Computed values

Task: estimate the r2SCAN+rVV10 result for LaZnSb [P3m1].
Answer: magnitude of CQ(Zn) 4.55 MHz, highest-frequency Zn NQR line 1.37 MHz, EFG Vzz (Sb) -7.72 ×10²¹ V/m², antimony electric field gradient (EFG) asymmetry parameter 0.00, magnitude of CQ(Sb) 101 MHz and highest-frequency Sb NQR line 30.4 MHz